- tetragonal Ag$_5$SF$_4$(110) surface (space group I4/m), 11.0 Å film: DFT-r2SCAN work function 7.1 eV
- tetragonal SrMg$_4$(110) surface (space group I4/m), 10.2 Å film: DFT-r2SCAN work function 3.7 eV
- tetragonal Y$_2$Sb(100) surface (space group P4/nmm), 8.8 Å film: DFT-r2SCAN work function 3.3 eV
- Mg5Y (space group P4/mmm), (101) surface, 16.7 Å film: DFT (LDA) work function 3.7 eV
- La4GaSb (space group C2/c), (100) surface, 4.1 Å film: DFT-r2SCAN work function 2.8 eV
- monoclinic Sr$_2$AuCu(010) surface (space group P2$_1$/m), 6.7 Å film: r2SCAN+SOC work function 2.8 eV
- tetragonal CaNi$_4$Sn$_2$(101) surface (space group I4/mcm), 10.9 Å film: DFT-r2SCAN work function 4.0 eV
- monoclinic Ba$_2$SrTaO$_6$(010) surface (space group C2/m), 6.0 Å film: DFT (LDA) work function 4.5 eV
- orthorhombic Ti$_6$VRh$_5$(010) surface (space group Cmmm), 12.9 Å film: r2SCAN+SOC work function 4.4 eV
- tetragonal Y$_8$Al(100) surface (space group I4/mmm), 10.4 Å film: AM05 work function 2.1 eV
- HfZrCTe (space group P-3m1), (11-20) surface, 8.7 Å film: r2SCAN+SOC work function 4.0 eV
- AgIn4 (space group I4/mmm), (110) surface, 9.3 Å film: DFT-HSE06 work function 4.0 eV
- Zn2In2S5 (space group R3m), sheet, 2 layers: rVV10 (remark: doubtful) work function 4.0 eV
- La4Ag3Sn (space group I4/mmm), (100) surface, 13.5 Å film: r2SCAN+SOC work function 3.1 eV
- hexagonal Co$_2$AsTe$_2$ (space group P6$_3$/mmc), two-dimensional (2D) nanosheet, 1 layer: rVV10 work function 4.7 eV
- Co2AlSi, (110) film, about 8 Å thick (on the ordered crystal's own axes), with In for the outermost Al: DFT-PBEsol work function 4.7 eV
- monoclinic La$_8$PdSn$_2$(001) surface (space group C2/m), 6.4 Å film: DFT-PBEsol work function 3.1 eV
- rhombohedral Mg$_4$NiAu$_2$(10$\bar{1}$0) surface (space group R$\bar{3}$m), 5.2 Å film: rMS-RPBEl work function 3.6 eV
- tetragonal Ru$_4$FeIr$_4$(101) surface (space group I4/mmm), 10.2 Å film: DFT-HSE06 (remark: doubtful) work function 4.9 eV
- tetragonal ZrTa$_5$Nb$_4$(101) surface (space group P4/mmm), 9.7 Å film: DFT-r2SCAN work function 3.7 eV
- YbSn3 (space group Pm-3m), (111) surface, 5.3 Å film: DFT-PBEsol work function 3.6 eV
- rhombohedral Nb$_2$CSb(11$\bar{2}$0) surface (space group R$\bar{3}$m), 11.4 Å film: DFT (LDA) work function 4.3 eV
- MgLaGa2Al (space group I-4m2), (100) surface, 8.6 Å film: r2SCAN+SOC work function 3.9 eV
- pilsenite (Bi$_4$Te$_3$), (11$\bar{2}$0) facet, 11.2 Å film: DFT-PBEsol work function 4.3 eV
- AuCu$_2$Sn$_4$, (0001) slab, about 9 Å thick (on the ordered crystal's own axes), with Bi for the outermost Sn: WC work function 4.3 eV
- orthorhombic CrIr(100) surface (space group Pmma), 10.4 Å film: DFT-r2SCAN work function 4.9 eV
- tetragonal Ti$_2$FePt(110) surface (space group P4/mmm), 4.0 Å film: DFT-r2SCAN work function 4.3 eV
- tetragonal Hf$_3$Zn$_2$(101) surface (space group P4/mmm), 9.5 Å film: WC work function 3.5 eV
- hexagonal IrB (iridium monoboride) (space group P$\bar{6}$m2), (11$\bar{2}$0) facet, 13.6 Å film: r2SCAN+SOC work function 5.4 eV
- orthorhombic AuCu$_4$(010) surface (space group Immm), 3.5 Å film: DFT (LDA) work function 4.7 eV
- cubic UAs (uranium arsenide) (space group Fm$\bar{3}$m), (001) facet, 8.5 Å film: DFT-r2SCAN work function 3.6 eV
- Ni3CuAl2 (space group P4/mmm), (110) surface, 8.2 Å film: HISS work function 4.8 eV